Simulation summary

* 180°-twisted SnS₂ bilayer with AbC CbA stacking, stacking listed bottom to top, anions in uppercase: optB86b-vdW (remark: not checked against measurements; sensitive to the choice of valence shells) energy relative to AbC AcB stacking 82.91 meV per unit cell, interlayer spacing between the facing atomic planes 3.695 Å
* 180°-twisted SnSe₂ bilayer with AbC CbA stacking, +4% in-plane biaxial strain, sites labeled bottom to top, uppercase for anions and lowercase for cations: rev-vdW-DF2 (remark: not checked against measurements; sensitive to the choice of valence shells) energy relative to AbC AcB stacking 148.89 meV per unit cell, interlayer spacing between the facing atomic planes 3.829 Å